First-principles data

crystal & space group & system & method & result \\
\hline
A15 trimolybdenum silicide & - & In incorporated on the Si sublattice (InSi), sublattice concentration 1/8 & LDA & electronic density of states near the Fermi level (within about 0.4 eV) 0.500 states/eV per atom \\
BaMg2AgGa & I4mm & - & HISS & electronic density of states near the Fermi level (within about 0.4 eV) 0.472 states/eV per atom \\
Sr$_2$Au$_2$Bi & P4/mbm, #127 & Pt incorporated on the Au sublattice (PtAu), sublattice concentration 1/12 & HSE06 & electronic density of states near the Fermi level (within about 0.4 eV) 0.434 states/eV per atom \\
TiNbMoCo & F$\bar{4}$3m, #216 & - & PBEsol & electronic density of states near the Fermi level (within about 0.4 eV) 0.730 states/eV per atom; largest local magnetic moment (spin contribution) 0.000 Bohr magnetons \\
Pd2P & Cmc21 & - & LDA & electronic density of states near the Fermi level (within about 0.4 eV) 0.362 states/eV per atom \\
Zr$_8$Ga$_4$CN$_3$ & P$\bar{3}$m1, #164 & neutral vacant Ga site (VGa) (site 2 of 2), 48-atom supercell & r2SCAN+SOC & electronic density of states near the Fermi level (within about 0.4 eV) 0.374 states/eV per atom \\
MgFeC$_2$O$_6$ & R$\bar{3}$, #148 & Cd incorporated on the Fe sublattice (CdFe), sublattice concentration 1/4 & PBEsol & electronic density of states near the Fermi level (within about 0.4 eV) 0.273 states/eV per atom; spin polarisation in the vicinity of the Fermi level -100 %; net spin magnetisation per cell 12 Bohr magnetons; largest local magnetic moment (spin contribution) 3.499 Bohr magnetons \\
MnFe2Si & Fm-3m & Zn substituting for Mn, 25% Zn & HSE06 & electronic density of states near the Fermi level (within about 0.4 eV) 0.492 states/eV per atom; spin polarisation in the vicinity of the Fermi level -40.13 %; net spin magnetisation per cell 30.17 Bohr magnetons; largest local magnetic moment (spin contribution) 3.565 Bohr magnetons \\
Ba4Nb3O10 & I4/mmm & neutral Ba vacancy (12-fold site), 34-atom cell & HSE06 & electronic density of states near the Fermi level (within about 0.4 eV) 0.183 states/eV per atom \\
CuGePSe & R3m, #160 & As incorporated on the Se sublattice (AsSe), sublattice concentration 1/13 & PBEsol & electronic density of states near the Fermi level (within about 0.4 eV) 0.227 states/eV per atom \\
Hf$_3$Rh$_2$In$_3$ & P31m, #157 & neutral antisite Rh on the Hf sublattice (RhHf), 48-atom supercell & rev-vdW-DF2 & electronic density of states near the Fermi level (within about 0.4 eV) 0.472 states/eV per atom \\
Ni$_7$Ge$_4$ & P$\bar{6}$m2, #187 & - & HSE06 & electronic density of states near the Fermi level (within about 0.4 eV) 0.383 states/eV per atom \\
Ti$_2$Pt$_2$S$_3$Se$_5$ & Pm, #6 & Cl incorporated on the S sublattice (ClS) (site 3 of 3), 16.7% Cl substitution & mBEEF & electronic density of states near the Fermi level (within about 0.4 eV) 0.362 states/eV per atom \\
Na$_{16}$Ba$_6$N & Im$\bar{3}$m, #229 & neutral vacant Na site (VNa) (8-fold site), 46-atom supercell & r2SCAN & electronic density of states near the Fermi level (within about 0.4 eV) 0.758 states/eV per atom \\
Ti5Ga2C3 & R-3m & neutral Ti-on-Ga antisite, 40-atom cell & r2SCAN & electronic density of states near the Fermi level (within about 0.4 eV) 0.396 states/eV per atom \\
Ti$_5$WRu$_4$ & P4/mmm, #123 & - & r2SCAN & electronic density of states near the Fermi level (within about 0.4 eV) 0.457 states/eV per atom \\
Sc$_4$Ru$_3$Pd & P4/mmm, #123 & - & OFR2 & electronic density of states near the Fermi level (within about 0.4 eV) 0.599 states/eV per atom \\
TaSnSe2 & P-6m2 & - & OFR2 & electronic density of states near the Fermi level (within about 0.4 eV) 0.408 states/eV per atom \\
Ir$_3$Ni & Pmmm, #47 & - & r2SCAN & electronic density of states near the Fermi level (within about 0.4 eV) 1.101 states/eV per atom \\
ordered Ir$_3$In$_{0.5}$Al$_{0.5}$ & P4/mmm, #123 & neutral antisite Al on the Ir sublattice (AlIr) (next to 4 Al and 8 Ir), 32-atom supercell & vdW-DF3-opt1 & electronic density of states near the Fermi level (within about 0.4 eV) 0.961 states/eV per atom \\
V3MnGa2C2 & P3m1 & - & PBEsol & electronic density of states near the Fermi level (within about 0.4 eV) 0.651 states/eV per atom; spin polarisation in the vicinity of the Fermi level 8.41 %; largest local magnetic moment (spin contribution) 1.492 Bohr magnetons \\
Sr$_2$Pt$_3$AuGa$_4$ & C222, #21 & Al incorporated on the Ga sublattice (AlGa) (site 2 of 3), sublattice concentration 1/12 & PBEsol & electronic density of states near the Fermi level (within about 0.4 eV) 0.503 states/eV per atom \\
Ba2RuIrGa6 & Fm-3m & Al substituting for Ga, 1 in 24 & r2SCAN & electronic density of states near the Fermi level (within about 0.4 eV) 0.351 states/eV per atom \\
V$_9$Se$_8$ & P1, #1 & Cl incorporated on the Se sublattice (Cl$_{\mathrm{Se}}$) (site 2 of 8), sublattice concentration 1/16 & r2SCAN+SOC & electronic density of states near the Fermi level (within about 0.4 eV) 0.588 states/eV per atom \\